[r2SCAN] LaMnPO (P4/nmm): density ρ = 5.49 g/cm^3, energy above the convex hull of competing phases = -163 meV per atom, cohesive energy of the solid = 5.58 eV per atom
[r2SCAN+U] Sr3NiRhO6 (R-3c): density ρ = 5.90 g/cm^3, energy above the convex hull of competing phases = 4 meV per atom, N(E_F) = 0.39 per eV per atom
[r2SCAN+rVV10] CdSi5P5Cl2 (P3m1): density ρ = 2.87 g/cm^3, energy above the convex hull of competing phases = 22 meV per atom, cohesive energy of the solid = 3.96 eV per atom
[r2SCAN+rVV10] BiTe2Br4 (P-1): density ρ = 5.29 g/cm^3, energy above the convex hull of competing phases = 18 meV per atom, cohesive energy of the solid = 2.45 eV per atom
[r2SCAN] BaLa2I8 (C2/m): density ρ = 5.30 g/cm^3, energy above the convex hull of competing phases = 74 meV per atom, cohesive energy of the solid = 3.60 eV per atom
[r2SCAN+rVV10] K3N2F9 (R32): density ρ = 2.04 g/cm^3, energy above the convex hull of competing phases = 123 meV per atom, cohesive energy of the solid = 2.93 eV per atom
[r2SCAN+rVV10] CsB2AsO6 (Ima2): density ρ = 4.56 g/cm^3, energy above the convex hull of competing phases = 106 meV per atom, cohesive energy of the solid = 5.43 eV per atom
[r2SCAN] Sc2Rh5AgB2 (Cmmm): density ρ = 8.65 g/cm^3, energy above the convex hull of competing phases = 71 meV per atom, cohesive energy of the solid = 5.73 eV per atom, N(E_F) = 0.06 per eV per atom
[r2SCAN] Gd2CuAuGe2 (Pmc2_1): density ρ = 9.75 g/cm^3, energy above the convex hull of competing phases = 5 meV per atom, cohesive energy of the solid = 4.65 eV per atom, N(E_F) = 0.12 per eV per atom
[r2SCAN+rVV10] FrCs2AgAt4 (I-42m): density ρ = 6.18 g/cm^3, energy above the convex hull of competing phases = 47 meV per atom
[PBE] Sc3NiC4 (Immm): density ρ = 4.48 g/cm^3, energy above the convex hull of competing phases = -18 meV per atom, cohesive energy of the solid = 6.51 eV per atom, N(E_F) = 0.27 per eV per atom
[r2SCAN+U] Cs3FeF6 (Fm-3m): density ρ = 4.43 g/cm^3, energy above the convex hull of competing phases = 6 meV per atom